Calculated properties

Cs$_2$NaCmF$_6$ (Fm$\bar{3}$m, #225) by r2SCAN meta-GGA -> net magnetic moment 7 μB per formula unit, volume magnetization μ$_{0M}$ 0.42 T
La$_6$Sb$_3$As$_2$P (C2/m, #12) by r2SCAN+rVV10 -> stiffness matrix element C$_{44}$ 63.1 GPa, stiffness matrix element C$_{55}$ 32.2 GPa, stiffness matrix element C$_{66}$ 29.1 GPa, stiffness matrix element C$_{15}$ 15.3 GPa, stiffness matrix element C$_{25}$ -8.7 GPa, stiffness matrix element C$_{35}$ -8.1 GPa
Ti$_{11}$O$_{18}$ (P1, #1) by r2SCAN+U -> volume 11.0 A^3/atom
Rb3Ce3ThSe8 (R-3m) by r2SCAN+rVV10 shifted to the HSE06 gap -> energy at which direct absorption first reaches 1 per micrometre 3.14 eV, theoretical absorption onset relative to the band gap 0.12 eV, energy at which direct absorption first reaches 10 per micrometre 4.97 eV, α at 589 nm (direct transitions only) 0.00 per μm, photovoltaic efficiency limit of a 0.5 μm film from direct optical transitions 2.4 %
CaMgAuGa (Amm2) by r2SCAN meta-GGA -> Ca 3d partial density of states at the Fermi level per eV per Ca atom 0.36, Au 5d partial density of states at the Fermi level per eV per Au atom 0.053, Ga 4s partial density of states at the Fermi level per eV per Ga atom 0.043, Ga 4p partial density of states at the Fermi level per eV per Ga atom 0.45
Sr2SnS3 (Immm) by r2SCAN+rVV10 -> theoretical smallest direct gap 1.83 eV, theoretical E$_{gap}$ with SO coupling 1.66 eV
cesium trichlorovanadate(II) (CsVCl$_3$) (P6$_3$/mmc, #194) by r2SCAN+U+rVV10 -> in-plane (ab) hole effective mass 18 mₑ, m$_h$* along c 10 mₑ
C18H14BrN (P1) by r2SCAN+rVV10 shifted to the HSE06 gap -> static refractive index n(0) 1.83, high-frequency dielectric constant 3.35, index of refraction n for 589 nm light 1.90, zero-frequency electronic birefringence Δn(0) 0.187, double refraction for 589 nm light 0.231, Abbe coefficient 16